OH-terminated amorphous SiO2 (4.1 OH nm⁻²), C atom (in C6H16HfN2; bonded to 3 H and C; one of 2 alike) of the adsorbed product of the step O-H* + O-Hf(NEtMe)3* → (O)2Hf(NEtMe)2* + HNEtMe (earlier: Hf(NEtMe)4 binds at O-H and loses NEtMe as HNEtMe), adsorption density 0.69 nm⁻² | HSE06 ΔSCF on r²SCAN+rVV10 geometries (remark: its lab check passed, but had no case like this; one small patch, and a learned potential made the glass; the surface is metastable, as it has a lower form; the product may have lower forms) | C 1s core ionization energy (relative to the vacuum level of the surface with no adsorbate, calibrated using one experimental peak) 289.83 eV
hydroxylated (0001) surface of α-Al2O3 with a bridging OH density of 15.3 nm⁻², C atom (in CH3O3S, which has no bond to the surface; bonded to 3 H and S) of reacted MeSO3H (split into CH3O3S (with no bond to the surface) and H (on O)), adsorption density 0.73 nm⁻² | r²SCAN ΔSCF on r²SCAN+rVV10 geometries (remark: its lab check passed, but had no case like this; other products may be lower) | C 1s core ionization energy (relative to the vacuum level of the surface with no adsorbate, calibrated using one experimental peak) 290.07 eV
bare (0001)-oriented ruthenium surface, C atom (bonded to 3 H and C) of intact adsorbed EtCOOH, adsorption density 0.99 nm⁻² | PBEsol ΔSCF on r²SCAN+rVV10 geometries (remark: its lab check passed, but had no case like this; the hole is probably overscreened in this small cell) | EB(C 1s) (EF = 0, calibrated to one experimental line) 285.36 eV
hydroxyl-covered monoclinic HfO2(-111) with OH densities of 2.3 nm⁻² (terminal) and 2.3 nm⁻² (bridging), C atom (in C8H11O2Si; bonded to H and 2 C; one of 5 alike) of the adsorbed product of the step O-H* + SiPh(OMe)3 → O-SiPh(OMe)2* + MeOH, adsorption density 0.76 nm⁻² | r²SCAN ΔSCF on r²SCAN+rVV10 geometries (remark: its lab check passed, but had no case like this; the product may have lower forms) | C 1s core ionization energy (relative to the vacuum level of the surface with no adsorbate, calibrated using one experimental peak) 289.54 eV